Computed values

At the DFT-PBEsol level, TiSi3O8 (R-3m) ((11-20)-plane biaxial strain: -0.75%) shows a perpendicular strain ε⊥ along the (11-20) normal of 0.811 %.
At the DFT-PBEsol level, hexagonal chromium heminitride ((0001)-plane biaxial strain: +1.5%) shows a perpendicular strain ε⊥ along the (0001) normal of -1.627 %.
According to DFT-PBE, NbW2 (I4/mmm) ((001)-plane biaxial strain: -0.8%) has a min. optical phonon freq. at Γ (imag. as negative) of 157.0 cm^-1.
According to PBE+U, NaMnHg2F7 (Imma) has a length of lattice vector a of 7.703 Å, a lattice parameter b of 7.795 Å and a length of lattice vector c of 11.20 Å.
At the PET-OMAD-S (machine-learned potential) level, IrPt2PdSi4 (Pm) shows a Hill-averaged shear modulus GH of 78.36 GPa, an isotropic Young's modulus in the Voigt–Reuss–Hill (VRH) scheme of 206.9 GPa, a ν (Hill average) of 0.320, a vL (polycrystal) of 5.091 km s⁻¹, a shear sound speed (polycrystalline) of 2.619 km s⁻¹ and an elastic Debye temperature θD of 357.6 K.
At the DFT-PBE level, Ag2PdH4 (I4/mmm) shows a density of states N(E) averaged over approximately EF ± 0.2 eV of 0.042 states/eV per atom.
According to DFT-r2SCAN, PdNiPb (P4/nmm) (in the PdNiGe lattice) has a density of states N(E) averaged over approximately EF ± 0.2 eV of 0.211 states/eV per atom.
At the DFT-r2SCAN level, In2GaAlO6 (P-6m2) (ε_[0001] = +2.4%, uniaxial) shows a CBM effective mass of 0.26 m0.
At the non-SCC DFTB (tight binding) level, 4H-carborundum shows a ΔE relative to P3m1 of 3.42 meV per atom.
At the PET-OMat-S (machine-learned potential) level, HfZrSnGeO8 (Pm) (ε_[001] = -1.5%, uniaxial) shows an energy relative to the unstrained structure of 1.253 meV per atom and a uniaxial stress (tension positive) of -2.085 GPa.
According to DFT-PBE, ZrN (zirconium(III) nitride) (P63/mmc) (-1.5% biaxial strain in (0001), no Poisson relaxation) has a density of states N(E) averaged over approximately EF ± 0.2 eV of 0.278 states/eV per atom, an energy relative to the unstrained structure of 11.23 meV per atom and a mean in-plane stress σ∥ (positive = tensile) of -9.792 GPa.
According to DFT-PBEsol, AsTe (Fm-3m) (ε_[111] = +2.4%, uniaxial) (remark: doubtful) has a density of states N(E) averaged over approximately EF ± 0.2 eV of 0.542 states/eV per atom, an average band velocity magnitude at EF of 14.66 10⁵ m/s and an energy relative to the unstrained structure of 1.282 meV per atom.
At the MEAM (force field) level, hcp metallic lithium (P63/mmc) (+1.8% [11-20]/[1-100] shear strain) (remark: without LO-TO splitting) shows a highest optical phonon frequency at Γ of 252 cm^-1.
According to DFT-PBE, VNbO4 (P-421m) (spin-polarized, FM) has a net magnetization of 0.33 μ_B/atom.
At the DFT-PBE level, Ba2AuSbS4 (Pmmm) (P = 1 GPa) (remark: doubtful: it relaxed to a cell whose proportions differ from the given one's by over 8%) shows an average volume per atom of 28.1 Å3/atom.
At the DFT-r2SCAN level, TaSnS4 (Cmmm) (at 3 GPa) shows a density of states N(E) averaged over approximately EF ± 0.2 eV of 0.251 states/eV per atom.
At the DFT-PBEsol level, In2GaN2As (Imm2) shows a density of states N(E) averaged over approximately EF ± 0.2 eV of 0.164 states/eV per atom.
At the LAK level, Ba2AsTaO6 (P4/mmm) shows a density of states N(E) averaged over approximately EF ± 0.2 eV of 0.048 states/eV per atom.
At the Stillinger-Weber (force field) level, Zn6Te5S (P31m) (remark: without LO-TO splitting) shows a highest optical phonon frequency at Γ of 413 cm^-1.
At the DFT-PBEsol level, ScZnInO4 (R3m) ((0001)-plane biaxial strain: +2%) (remark: without LO-TO splitting) shows a highest optical phonon frequency at Γ of 601 cm^-1.
According to DFT-r2SCAN, InGaAl2O6 (R3) (R3-type order, 62% pairs of dissimilar atoms) has a formation energy of -2.62 eV atom⁻¹.
At the PET-OMAD-S (machine-learned potential) level, Mg3ZnO4 (P4/mmm) shows a Hill-averaged shear modulus GH of 113.1 GPa, an isotropic Young's modulus in the Voigt–Reuss–Hill (VRH) scheme of 278.2 GPa, an elastic stiffness constant C11 of 336.1 GPa, an elastic stiffness constant C12 of 61.60 GPa, an elastic stiffness constant C13 of 114.7 GPa and an elastic stiffness constant C33 of 290.9 GPa.
According to SevenNet-0 (machine-learned potential), Pb2InNbO6 (PIN) (Amm2) has a formation energy of -1.78 eV atom⁻¹.
According to DFT (LDA), V3Ga (vanadium-gallium) (P63/mmc) (remark: doubtful: it includes the strain energy of another functional's geometry) has a formation energy of -0.07 eV atom⁻¹.
According to AM05, hexagonal Mn5Si3 (P63/mcm) (remark: doubtful: it includes the strain energy of another functional's geometry) has a formation energy of -0.40 eV atom⁻¹. In experiments on it, the formation enthalpy is -200.83 kJ/mol, or -0.26019 eV/atom (298 K).
According to WC, TiVO4 (P-421m) (ε_[001] = -3%, uniaxial) has a density of states N(E) averaged over approximately EF ± 0.4 eV of 0.376 states/eV per atom, a near-EF spin polarization of 79.16 % and a highest spin magnetic moment among all atomic sites of 0.846 μ_B.
At the MACE-MPA-0 (machine-learned potential) level, Fe3BiO8 (R-3m) (remark: doubtful: it relaxed to a cell whose proportions differ from the given one's by over 8%) shows a min. optical phonon freq. at Γ (imag. as negative) of -111.3 cm^-1.
According to HSEsol, a 2D sheet of CdF2 (cadmium difluoride) (+0.8% uniaxial strain along the shortest lattice vector) has a CBM depth below vacuum of 4.56 eV.
According to DFT-PBEsol, L12 WCo3 (remark: without LO-TO splitting) has a highest optical phonon frequency at Γ of 266 cm^-1.
At the DFT-PBE level, Hf2VCN2 (P-3m1) (remark: doubtful) shows an average volume per atom of 11.0 Å3/atom.
According to DFT-PBE, L10 AuAg (P4/mmm) (+3% uniaxial strain along [100], other dimensions held) has a density of states N(E) averaged over approximately EF ± 0.2 eV of 0.292 states/eV per atom, an average band velocity magnitude at EF of 12.31 10⁵ m/s, an energy relative to the unstrained structure of 6.279 meV per atom and a uniaxial stress (tension positive) of 3.694 GPa.
At the DFT-r2SCAN level, Ti6C5N (C2/m) shows a formation energy of -1.22 eV atom⁻¹.